DFT results

* RhPtGe (F-43m), (110) surface, 4.1 Å film: PET-OMat-S (machine-learned potential) surface energy 1.52 J/m²
* SrHOI(11-20) surface (P63mc), 8.4 Å film: r2SCAN+D4 surface energy 0.38 J/m²
* InGa3Al2P6(100) surface (C2), 17.6 Å film: r²SCAN surface energy 0.96 J/m²
* CuIn2AsTe2(100) surface (I-4m2), 6.5 Å film: r²SCAN surface energy 0.50 J/m²
* SnSeTe(110) surface (Pnma), 7.8 Å film: r²SCAN (remark: doubtful: it includes the strain energy of another functional's geometry) surface energy 0.23 J/m²
* ordered Sn0.75Ge0.25O2(010) surface (Immm), 9.9 Å film: MACE-MPA-0 (machine-learned potential) surface energy 1.02 J/m²
* YbPt3(111) surface (Pm-3m), 4.7 Å film: PET-OMat-S (machine-learned potential) surface energy 1.41 J/m²
* K2NiF4-type Ca2SiO4(100) surface, 5.3 Å film: PBEsol+D3(BJ) (remark: doubtful: it includes the strain energy of another functional's geometry) surface energy 1.80 J/m²